First-principles data

Pd3InSnSe2 in R-3m by DFT (PBEsol) → elastic constant C33 171.2 GPa, elastic constant C44 16.93 GPa, Poisson's ratio (Hill average) 0.383, longitudinal speed of sound in a polycrystal 3.526 km/s, transverse speed of sound in a polycrystal 1.535 km/s, elastic Debye temperature 192.6 K
Cs2Rb2BeP2 in R-3m by BEEF-vdW → elastic constant C33 28.54 GPa, elastic constant C44 3.65 GPa, Poisson's ratio (Hill average) 0.319, longitudinal speed of sound in a polycrystal 2.677 km/s, transverse speed of sound in a polycrystal 1.381 km/s, elastic Debye temperature 134.2 K
ScNiSi in P-62m by DFT (PBEsol) → elastic constant C33 214.7 GPa, elastic constant C44 101.5 GPa, Poisson's ratio (Hill average) 0.264, longitudinal speed of sound in a polycrystal 7.056 km/s, transverse speed of sound in a polycrystal 3.995 km/s, elastic Debye temperature 546.0 K
Nb2V3Ni in R-3m by DFT (PBEsol) → elastic constant C33 363.6 GPa, elastic constant C44 72.39 GPa, Poisson's ratio (Hill average) 0.333, longitudinal speed of sound in a polycrystal 6.305 km/s, transverse speed of sound in a polycrystal 3.152 km/s, elastic Debye temperature 435.2 K
In3N2 in R-3m by rVV10 → elastic constant C33 169.6 GPa, elastic constant C44 30.50 GPa, Poisson's ratio (Hill average) 0.286
V3PdCu in I4mm by DFT (PBEsol) → elastic constant C33 268.2 GPa, elastic constant C44 67.02 GPa, Drude plasma energy (mean over directions) 3.624 eV, Drude plasma energy (in the basal plane) 3.981 eV, Drude plasma energy (along c) 2.775 eV, resistivity times mean free path, ρλ (mean over directions) 11.91 10⁻¹⁶ Ω m²
Ga5P2As3 in I-4m2 by DFT (PBEsol) → elastic constant C33 119.2 GPa, elastic constant C44 59.59 GPa, Poisson's ratio (Hill average) 0.242, Vickers hardness (empirical estimate) 7.129 GPa, longitudinal speed of sound in a polycrystal 5.327 km/s, transverse speed of sound in a polycrystal 3.109 km/s
NaLiSeO4 in I-4 by DFT (PBEsol) → elastic constant C33 35.23 GPa, elastic constant C44 12.03 GPa, Poisson's ratio (Hill average) 0.352, longitudinal speed of sound in a polycrystal 4.117 km/s, transverse speed of sound in a polycrystal 1.968 km/s, elastic Debye temperature 267.4 K
Tl2CdPbBr6 in R3 by DFT (PBEsol) → elastic constant C33 23.92 GPa, elastic constant C44 7.52 GPa, Poisson's ratio (Hill average) 0.395, longitudinal speed of sound in a polycrystal 2.333 km/s, transverse speed of sound in a polycrystal 0.971 km/s, elastic Debye temperature 100.7 K
Y5Ag in P4/mmm by DFT (PBEsol) → elastic constant C33 65.75 GPa, elastic constant C44 36.43 GPa, Drude plasma energy (mean over directions) 3.340 eV, Drude plasma energy (in the basal plane) 3.798 eV, resistivity times mean free path, ρλ (mean over directions) 14.66 10⁻¹⁶ Ω m², resistivity times mean free path, ρλ (in the basal plane) 11.43 10⁻¹⁶ Ω m²
Pd2AuZn3 in P4/mmm by HSE06 hybrid DFT → elastic constant C33 164.3 GPa, elastic constant C44 73.68 GPa, Poisson's ratio (Hill average) 0.336, longitudinal speed of sound in a polycrystal 4.228 km/s, transverse speed of sound in a polycrystal 2.100 km/s, elastic Debye temperature 286.0 K
YAl3 in R-3m by DFT (PBEsol) → elastic constant C33 175.6 GPa, elastic constant C44 65.53 GPa, Poisson's ratio (Hill average) 0.181, longitudinal speed of sound in a polycrystal 6.760 km/s, transverse speed of sound in a polycrystal 4.220 km/s, elastic Debye temperature 520.7 K
MoPd3 in P63/mmc by DFT (PBEsol) → elastic constant C33 418.4 GPa, elastic constant C44 73.17 GPa, Poisson's ratio (Hill average) 0.325, longitudinal speed of sound in a polycrystal 5.550 km/s, transverse speed of sound in a polycrystal 2.825 km/s, elastic Debye temperature 385.9 K
CaMg2NP in P4/mmm by DFT (PBEsol) → elastic constant C33 179.0 GPa, elastic constant C44 59.21 GPa, median energy of the optical transitions 3.248 eV, Poisson's ratio (Hill average) 0.175, longitudinal speed of sound in a polycrystal 8.116 km/s, transverse speed of sound in a polycrystal 5.095 km/s
Sc3NiGa3Ge2 in P-62m by DFT (PBEsol) → elastic constant C33 191.8 GPa, elastic constant C44 86.63 GPa, Poisson's ratio (Hill average) 0.258, longitudinal speed of sound in a polycrystal 5.418 km/s, transverse speed of sound in a polycrystal 3.093 km/s, elastic Debye temperature 402.6 K
YOsGe3 in I4mm by rev-vdW-DF2 → elastic constant C33 156.4 GPa, elastic constant C44 29.04 GPa, Poisson's ratio (Hill average) 0.336, longitudinal speed of sound in a polycrystal 4.281 km/s, transverse speed of sound in a polycrystal 2.128 km/s, elastic Debye temperature 262.9 K